DFT results

At the r2SCAN level, interstitial H in amorphous In-Si oxide (In:Si = 5:1) (charge -1, with H bonded to In at 1.91 Å, In at 1.93 Å, and 2.52 Å from the nearest O) (remark: a learned potential made the glass; this method's wavenumbers just missed their lab check) shows a highest harmonic wavenumber of H of 1227 cm-1 and a Bader charge of H of -0.41 e.

At the r2SCAN on r2SCAN+rVV10 geometries level, a surface Si atom (bonded to 3 C, and to O of the adsorbate; 0.1 Å below the adsorbate-free surface's top heavy atom) beside reacted RuO4 (split into ORu (on C and Si) and 3 × OH (with H from the slab, on Si)) on Si-face 4H-SiC(0001) with 1 ML of H in on-top sites (θ = 1.02 nm⁻²) (remark: other products may be lower) shows a Bader charge of Si (ground state) of 2.88 e and a Bader charge of Si (with the core hole, counting its charge) of 2.11 e.

At the harmonic transition-state theory on optB88-vdW//rev-vdW-DF2 level, the Langmuir–Hinshelwood step NbI* + H* → Nb* + HI* on Si-terminated NbSi$_2$(10$\bar{1}$2) (remark: the same calculation in rev-vdW-DF2 missed its lab check on barriers; the surface itself rearranges) shows a log10 of the backward rate constant in s⁻¹ (300 °C, per site at unit coverages) of 12.0.

According to B2GP-PLYP-D3(BJ)//ωB97X-D3(BJ), the gas-phase dissociative ionization e⁻ + OEt → C2H5⁺ + O + 2 e⁻ (parent molecule: ethoxyl radical) (remark: not checked against measurements; a structure keeps a stray imaginary mode) has a thermochemical threshold energy at 0 K of 11.92 eV.

At the transition-state theory on HSE06-D3(BJ)//r2SCAN+rVV10 level, the reaction Mo(MeCp)(CO)2(NO) → Mo(MeCp)(CO)(NO)* + CO (Mo(MeCp)(CO)2(NO) = dicarbonyl(methylcyclopentadienyl)(nitrosyl)molybdenum) at a full inhibitor layer of acetylacetone (enol) (bound by Hacac + OH* → C5H7O2* + H2O; 3.6 per nm²) on amorphous Al2O3 with 7.2 OH per nm² (1.11 nm² cell, gas at 10 Pa) (remark: not checked against measurements; a surface atom is drawn up, over an unknown barrier; an unconfirmed saddle; one patch of a glass that a learned potential made; the slab has a lower form; with estimated vibrations) shows a log10 of the rate constant of the reaction from the adsorbed state in s⁻¹ (250 °C) of -14.2.

According to HSE06 on r2SCAN geometries, an O atom (bonded to 2 Ga and 1 Zn at 1.83 to 1.89 Å) in amorphous indium gallium zinc oxide with an atomic ratio of In:Ga:Zn = 1:3:2 (defect-free, melt-quenched sample 4) (remark: such values missed their lab check; a learned potential made the glass) has a quadrupole coupling C_Q of ¹⁷O of 5.45 MHz.

At the LC-ωPBE-D3(BJ)/SMD//B3LYP-D4 level, Al–Sb bond cleavage in Al(OH)$_2$(H$_2$O)-SbH$_2$ (a cluster model of AlSb) by HF in aqueous solution (microsolvated by 3 extra waters, 1 mol/L etchant, metal binds the entering ligand first) (remark: this method missed its lab check; includes the metal's uptake of water; the metal may hold too few waters) shows a Gibbs energy of the reactant complex relative to the separated reactants (25 °C) of -14.0 kJ/mol, a Gibbs energy of the first transition state relative to the separated reactants (Al-F forms and H transfer, 25 °C) of 20.7 kJ/mol, a Gibbs energy of the first intermediate relative to the separated reactants (with the bond whole and a new group other than water on the metal, 25 °C) of -43.3 kJ/mol, a Gibbs energy of the second transition state relative to the separated reactants (Al-Sb breaks, 25 °C) of -8.0 kJ/mol, a Gibbs energy of the second intermediate relative to the separated reactants (with the bond broken and a new group other than water on the metal, 25 °C) of -21.4 kJ/mol and a Gibbs energy of the third transition state relative to the separated reactants (H transfer, 25 °C) of -15.8 kJ/mol.

At the HSE06 level, the $\mathrm{Va_{In}}$–$\mathrm{Va_{O}}$ complex in IGZO (InGaZnO$_4$) (P2/m) (ordered-cation model, In site coordinated by 6 O at 2.19 Å on average and O site by 3 In and 1 Zn at 2.12 Å on average, total magnetization 1 μB (q = 0) and 0 μB (q = -1)) (remark: such barriers missed their lab check, and real ones can be far lower) shows a classical capture barrier from the configuration-coordinate curves (electron capture at charge 0) of 0.09 eV.